Simulation summary

3C-SiC (F-43m), W on C's site, charge +4, W relaxed off the site, like an interstitial beside a vacancy; HSE06 (partly with r2SCAN force constants) + T-matrix (remark: not checked against measurements; the defect's scattering is probably a little low; a charged defect's resonance can depend on the cell's size); lowest phonon resonance frequency (sharp or broad resonance) in the scattering phase shifts: 2.7 THz
wurtzite AlN, Pd replacing Al, charge -3; HSE06 (partly with r2SCAN force constants) + T-matrix (remark: not checked against measurements; the defect's scattering is probably a little low; a charged defect's resonance can depend on the cell's size; from a small supercell, whose images affect the defect strongly; rough, as an atom is too loosely held to be harmonic); lowest phonon resonance frequency (sharp or broad resonance) in the scattering phase shifts: 1.3 THz
c-In2O3, Ge replacing In, S6-symmetric In site, charge +1; PBEsol (partly with r2SCAN force constants) + T-matrix (remark: not checked against measurements; the defect's scattering is probably a little low; a charged defect's resonance can depend on the cell's size); lowest phonon resonance frequency (sharp or broad resonance) in the scattering phase shifts: 3.8 THz
zincblende Ge0.5Si0.5, Mg replacing Si, ordered model, charge -2; PBEsol (partly with r2SCAN force constants) + T-matrix (remark: not checked against measurements; the change in the bonds probably reaches beyond the atoms calculated; the real, disordered material conducts heat much less well); lowest phonon resonance frequency (sharp or broad resonance) in the scattering phase shifts: 1.9 THz
zincblende BP, Ti interstitial defect, charge +1, 3 unpaired electrons; r2SCAN + T-matrix (remark: not checked against measurements; leaves out scattering by the defect's spin or reorientation); lowest phonon resonance frequency (sharp or broad resonance) in the scattering phase shifts: 8.3 THz
diamond (C), W on a lattice site, neutral, 2 unpaired electrons; HSE06 (partly with r2SCAN force constants) + T-matrix (remark: not checked against measurements; leaves out scattering by the defect's spin or reorientation; from a small supercell, whose images affect the defect strongly); lowest phonon resonance frequency (sharp or broad resonance) in the scattering phase shifts: 4.2 THz
alpha-Al2O3 (R-3c, rhombohedral), F interstitial defect, charge +1; HSE06 (partly with r2SCAN force constants) + T-matrix (remark: not checked against measurements; the defect's scattering is probably a little low; a charged defect's resonance can depend on the cell's size); lowest phonon resonance frequency (sharp or broad resonance) in the scattering phase shifts: 4.1 THz
MgO (Fm-3m), Rh on Mg's site, charge +1; HSE06 (partly with r2SCAN force constants) + T-matrix (remark: not checked against measurements; the defect's scattering is probably a little low; a charged defect's resonance can depend on the cell's size); lowest phonon resonance frequency (sharp or broad resonance) in the scattering phase shifts: 14 THz
monoclinic HfO2, As replacing O, threefold O site, charge -1, As relaxed off the site; HSE06 (partly with r2SCAN force constants) + T-matrix (remark: not checked against measurements; the defect's scattering is probably a little low; a charged defect's resonance can depend on the cell's size; the host's anharmonic force constants fit less well than usual); lowest phonon resonance frequency (sharp or broad resonance) in the scattering phase shifts: 2.2 THz
zinc-blende InP (F-43m), C on In's site, neutral, 1 unpaired electron, C relaxed off the site; r2SCAN + T-matrix (remark: not checked against measurements; leaves out scattering by the defect's spin or reorientation); lowest phonon resonance frequency (sharp or broad resonance) in the scattering phase shifts: 3.0 THz
ZnInGaO4 (R3m, rhombohedral), B replacing Ga, ordered model, charge +2, B relaxed off the site; PBEsol (partly with r2SCAN force constants) + T-matrix (remark: not checked against measurements; the defect's scattering is probably a little low; a charged defect's resonance can depend on the cell's size; the real, disordered material conducts heat much less well); lowest phonon resonance frequency (sharp or broad resonance) in the scattering phase shifts: 2.4 THz
corundum-type Ga2O3, As replacing O, charge +5, As relaxed off the site, like an interstitial beside a vacancy; r2SCAN + T-matrix (remark: not checked against measurements; the defect's scattering is probably a little low; a charged defect's resonance can depend on the cell's size; rough, as a distortion around the defect is nearly unstable); lowest phonon resonance frequency (sharp or broad resonance) in the scattering phase shifts: 1.6 THz